DFT results

Compound	Space group	Method	Remark	ΔH_mix relative to SrTiO3 (Pm-3m) and SrHfO3 (Pm-3m) [meV/atom]
Sr2HfTiO6	Fm-3m, no. 225	PBE	doubtful: it includes the strain energy of another functional's geometry	4.554